We ran r2SCAN meta-GGA on InCdBiBr4Cl2 in C2 and found that its ΔEf is -1.07 eV/atom.
When strontium iridium hydride (Sr2IrH5) in I4mm (+3.6% [001] uniaxial strain, lateral dimensions fixed) is calculated with PBEsol+D3(BJ) (remark: without LO-TO splitting), the top zone-centre optical mode is 1956 cm^-1.
When InSn intermetallic in P4/mmm (uniaxial strain ∥ [100]: -2%) is calculated with r2SCAN meta-GGA (remark: doubtful: the k-mesh, or the interpolation on it, may be too coarse), the lowest Γ-point phonon frequency excluding acoustic modes (imaginary reported as negative) is -31.13 cm^-1.
When ordered Mg0.75Zn0.25O in Imm2 (pressure: 4 GPa) is calculated with DFT (PBEsol), the mean atomic volume is 10.8 Å^3/atom.
When potassium yttrium bismuth sulfide (K2YBiS4) in P2/m is calculated with DFT (PBEsol), the mean atomic volume is 25.8 Å^3/atom.
When hafnium zirconium nitride (HfZrN) in P3m1 is calculated with PET-OMat-S (machine-learned potential), the second-order elastic constant C44 is 53.19 GPa, the Poisson's ratio (Hill) is 0.286, the aggregate compressional wave velocity VP is 5.083 km s⁻¹, the polycrystalline transverse sound velocity is 2.784 km s⁻¹ and the ΘD (elastic) is 366.8 K.
We ran HISS on CrAl4 intermetallic in Im-3m and found that its computed minimum direct band gap is 0.322 eV.
When ordered ZnS0.5Te0.5 in P3m1 ((11-20) biaxial strain, ε = -1.2%) is calculated with BEEF-vdW, the computed minimum direct band gap is 0.294 eV.